With GGA-PBEsol, we obtain for Cr substituting for W in WAl5 in P6322 (1 in 6) a DOS within ~0.4 eV of EF of 0.206 states/eV per atom. Calculations on a neutral Ni-on-Al antisite (next to 4 Al, 4 Nb and 4 Ni) in NbMoNi2Al4 in P-4m2 (32-atom cell) with HISS yield a DOS within ~0.4 eV of EF of 0.529 states/eV per atom. Calculations on CoNiAgSb₄ in C2/m with r²SCAN (remark: doubtful: it includes the strain energy of another functional's geometry) yield a formation energy of 0.02 eV/atom. Calculations on a two-dimensional (2D) nanosheet of DySBr in Pmmn (1-layer slab) with r2SCAN+D3(BJ) yield a cleaving energy of 0.22 J/m^2. With HSE, we obtain for the TaRh₃(0001) surface in R3̄m (17.7 Å thick layer) a workfunction of 4.66 eV. With rMGGAC, we obtain for Hf substituting for Nb in NbVF6 in Fm-3m (1 in 4) (remark: not the ground state) a DOS within ~0.4 eV of EF of 0.236 states/eV per atom, a degree of spin polarisation around EF of 8.73 %, a net spin magnetisation per cell of 9 Bohr magnetons and a maximum local spin moment of 2.668 Bohr magnetons. With GGA-PBEsol, we obtain for SrCa₃Rh₂Ag₂N₂ in Fmmm a compression modulus of 79 GPa. With HSE, we obtain for a Pt dopant on a Cu site (Pt_Cu) in Au₂CuIn₂Sn in P4̄m2 (1 out of 4) a DOS within ~0.4 eV of EF of 0.326 states/eV per atom. With GGA-PBEsol, we obtain for the MgIr₂O₆(001) surface in P4₂/mnm (4.6 Å thick layer) a surface formation energy of 3.07 J/m^2. With v2-sregTM, we obtain for a Hg dopant on an In site (Hg_In) in InTaO₄ in Pnc2 (1 out of 4) a net spin magnetisation per cell of 0.999 Bohr magnetons and a maximum local spin moment of 0.216 Bohr magnetons. With MACE-MPA-0 (machine-learned potential), we obtain for VFe4S4 in I4/m a single-crystal elastic constant C44 of 22.08 GPa, a frequency of the highest optical mode at Γ in the computed cell of 330.4 1/cm, an excess enthalpy over a mechanical mixture of I4/m V₅S₄ and I4/m Fe₅S₄ of 20.35 meV per atom and a Poisson's ratio νH in the Hill approximation of 0.262. With SOGGA, we obtain for the Zn₂WO₄(001) surface in C2/c (4.3 Å thick layer) (remark: doubtful: it includes the strain energy of another functional's geometry) a surface formation energy of 0.85 J/m^2. Calculations on Na₂Pb₂S₃ in C2/m with PET-MAD-S 1.6 (machine-learned potential) yield an atomic volume of 28.9 Å3/atom. Calculations on the Ag₈Zn₂Ga(110) surface in C2/m (7.8 Å thick layer) with DFT-LDA (remark: doubtful: it includes the strain energy of another functional's geometry) yield a surface formation energy of 1.30 J/m^2. With GGA-PBEsol, we obtain for a neutral Se antisite on the Pb site (Se_Pb) in PbSe₂ in Pnnm (supercell size: 24 atoms) an average outward relaxation of the first-neighbor shell around the defect of -0.272 angstrom and a maximum displacement of a host atom from its unrelaxed position of 0.460 angstrom. With vdW-DF, we obtain for a neutral Cs vacancy (V_Cs) (next to 3 As and 9 Cs) in Cs₃As in P6₃cm (24-atom supercell, Cs-rich conditions) (remark: doubtful: it includes the strain energy of another functional's geometry) a defect formation enthalpy ΔHf of 0.82 eV. Calculations on a N dopant on an O site (N_O) (site 3 of 3) in BaI₂O₆ in C2/c (1 out of 24) with MACE-MPA-0 (machine-learned potential) yield a substitution energy of 4.65 eV. Calculations on a sheet of CrI3 in R-3 (1 layer) with PBEsol+DMFT yield a largest lasting magnetic moment of any d shell in the paramagnetic regime of 3.366 Bohr magnetons and a largest instantaneous d-shell moment m_inst of 3.548 Bohr magnetons. Calculations on In2AlBSb4 in P1 with HISS yield a DOS within ~0.4 eV of EF of 0.025 states/eV per atom. With r²SCAN, we obtain for a neutral S vacancy (V_S) (site 2 of 2) in ordered CdS₀.₆Se₀.₄ in Immm (supercell size: 30 atoms) an average outward relaxation of the first-neighbor shell around the defect of 0.162 angstrom and a maximum displacement of a host atom from its unrelaxed position of 0.180 angstrom. Calculations on the Ba₂Ag₆As₅(101) surface in I4/mmm (8.9 Å thick layer) with BEEF-vdW yield a workfunction of 4.36 eV. With r2SCAN+D4, we obtain for KLaO₂ in P6₃/mmc a computed widest DOS gap near the Fermi level EF of 4.242 eV and a computed energy separation between the highest filled and lowest empty states of 4.242 eV. Calculations on Ti₄C₂PSe in P6̄m2 with PET-OMAD-S (machine-learned potential) (remark: without LO-TO splitting) yield a highest optical phonon frequency at Γ of 591 1/cm. Calculations on the V₃Ru₄Ni(100) surface in I4/mmm (8.4 Å thick layer) with r²SCAN yield a DOS within ~0.2 eV of EF of 1.058 states/eV per atom.